DFT results

crystal & symmetry & case & functional & remark & result \\
\hline
V3Ru & Fm-3m, No. 225 & neutral vacancy on the vanadium sublattice (v_V) (next to 8 V), 32-site supercell & PBEsol & - & density of electronic states g(E) within roughly 0.4 eV on either side of the Fermi level 0.760 states/eV per atom \\
ordered CsTiTe1.5Se0.5 & P1, No. 1 & - & HSE06 & - & polycrystalline shear wave velocity 1.146 km s⁻¹; Debye temperature ΘD from the average sound velocity 109.6 K \\
HfGa2 & Cmmm, No. 65 & - & r2SCAN & - & density of electronic states g(E) within roughly 0.4 eV on either side of the Fermi level 0.316 states/eV per atom \\
MgZn2S3 & Cmc21 & (100) surface, 17.4 Å film & LAK & - & EA 3.18 eV \\
(110)-oriented Mo2IrCo surface & P4/mmm, No. 123 & 5.7 Å thick layer & HSE06 & doubtful: it includes the strain energy of another functional's geometry & E_surf 3.50 J/m2 \\
Mn2ZrWO8 & Cmmm, No. 65 & - & r2SCAN & not the ground state; doubtful & conduction-band effective mass 1.51 mₑ \\
ordered In0.5Ga0.5Se & Pmma, No. 51 & Pb atom occupying an In lattice site (Pb_In), on 1 of 8 sublattice sites & rVV10 & doubtful & total spin magnetic moment of the cell 0.333 μB; largest single-site spin moment (m_max) 0.040 μB \\
NiPSe3 & R-3 & sheet, 2 layers & HSE06+D3 & not the ground state & IP 5.79 eV \\